Simulation summary

Na5In2Ga3O10 in P-1 / HSE06 / computed direct gap Eg^dir 4.38 eV / computed Eg^SOC 4.29 eV
Sc₃B₅O₁₂ in Pmna, orthorhombic, Hᵢ / r²SCAN / E_bind (single H interstitial) -2.13 eV / effective volume of one added hydrogen atom 3.5 Å^3 / net cell magnetic moment change ΔM for one added H atom 0.99 Bohr magnetons
Ga₂SiO₅ in Pnnm, orthorhombic / r²SCAN / formation energy per atom -2.42 eV/atom
LiAl₅Sb₄Te₂ in C2, monoclinic, (310) slab / r²SCAN (remark: may be polar) / surface energy σ 0.56 J/m2
Sr₄MgZnPt₆F₃₆ in P-1, triclinic / r2SCAN0 / volumetric mass density 5.52 g cm⁻³ / decomposition energy (negative if stable) 34 meV atom⁻¹
WNiPt in Pmmn, orthorhombic / r²SCAN / atomic volume 13.7 Å^3/atom
Li8Th3HfTe12 in C2 / r²SCAN / atomic volume 29.1 Å^3/atom
Y2RuRh in Fm-3m / r²SCAN / bulk modulus 119 GPa
Tl2Sr3O4 in P-3m1 / r2SCAN+rVV10 / G-modulus 30 GPa / elastic modulus 75 GPa
cubic Laves phase HfZn₂, (110) slab, slab: large / the study of adsorption in BEEF-vdW (on RPBE's structures) / BEEF-vdW ensemble uncertainty in the Cl adsorption energy 0.17 eV / BEEF-vdW ensemble standard deviation of the OH adsorption energy 0.26 eV / BEEF-vdW ensemble uncertainty in the adsorption energy difference between Cl and OH 0.11 eV
Ag₂ZnSiSe₄ in I-4, tetragonal / HSE06 / computed direct gap Eg^dir 1.98 eV / computed Eg^SOC 1.92 eV
Zr2CO in Fd-3m, (100) surface, sites: 1 / RPA, on RPBE's structures / H adsorption energy (RPA) -0.35 eV